Within DFT-PBEsol, AuGaO3 in #65 is found to have a hole mass (harmonic mean over directions) of 2.042 m_e, a shear modulus (Hill average) of 73.99 GPa, a Young's modulus (Hill average) of 193.7 GPa, a highest zone-centre vibration of the computed cell of 774.2 cm⁻¹, a Poisson's ratio (Hill average) of 0.309 and a longitudinal speed of sound in a polycrystal of 5.421 km/s.

Within DFT-HSE06, WLi3O3F3 in #146 (remark: doubtful) is found to have a hole mass (harmonic mean over directions) of 3.479 m_e.

Within DFT (LDA), PbPtYLi in #216 is found to have a hole mass (harmonic mean over directions) of 0.227 m_e.

Mg2GeO4 in #122 was studied in r2SCAN+D3(BJ)-ATM (remark: doubtful), where its hole mass (harmonic mean over directions) equals 3.227 m_e.

Ca4H5F3 in #215 was studied in DFT-r2SCAN, where its hole mass (harmonic mean over directions) equals 1.528 m_e, its shear modulus (Hill average) equals 38.19 GPa, its Young's modulus (Hill average) equals 94.75 GPa, its highest zone-centre vibration of the computed cell equals 1058 cm⁻¹, its energy of mixing from CaF2 and CaH2 in the Fm-3m structure equals 5.317 meV/atom and its Poisson's ratio (Hill average) equals 0.241.

BiSbO4 in #1 was studied in DFT-r2SCAN (remark: doubtful: two programs disagree under PBEsol), where its hole mass (harmonic mean over directions) equals 3.776 m_e.

Within DFT-PBEsol, Al2GaBAs4 in #25 is found to have a hole mass (harmonic mean over directions) of 0.177 m_e, a shear modulus (Hill average) of 49.26 GPa, a Young's modulus (Hill average) of 122.8 GPa, a Poisson's ratio (Hill average) of 0.246 and a Vickers hardness (empirical estimate) of 7.438 GPa.

Within r2SCAN+rVV10, ordered Mg0.5Cd0.25Hg0.25Se in #82 is found to have a hole mass (harmonic mean over directions) of 0.509 m_e.